According to DFT (PBEsol), Cr2Co2SiGe in P-3m1 (2 + 2 superlattice) has a mass density of 7.795 g/cm³, an average nearest-neighbor distance ⟨dNN⟩ of 2.358 Å, an a of 4.002 Å, a lattice parameter c of 9.907 Å, an average distance between Ge and its 11 nearest neighbours of 2.535 Å and an average distance between Si and its 11 nearest neighbours of 2.488 Å.